{"compound": "Pb2GaNbO6", "space_group": "P4/mmm", "method": "MACE-MPA-0 (machine-learned potential)", "elastic constant C44 [GPa]": 65.29}
{"compound": "NiCuAl₄", "space_group": "P4/mmm", "method": "SevenNet-l3i5 (machine-learned potential)", "elastic constant C44 [GPa]": 45.75, "Poisson's ratio (Hill average)": 0.335, "longitudinal speed of sound in a polycrystal [km/s]": 6.397, "transverse speed of sound in a polycrystal [km/s]": 3.186, "elastic Debye temperature [K]": 423.6}
{"compound": "AgCd₂OH₃", "space_group": "P4/mmm", "method": "MACE-MPA-0 (machine-learned potential)", "elastic constant C44 [GPa]": 12.55}
{"compound": "SnSiC2", "space_group": "R3m", "method": "SevenNet-l3i5 (machine-learned potential)", "elastic constant C44 [GPa]": 81.14}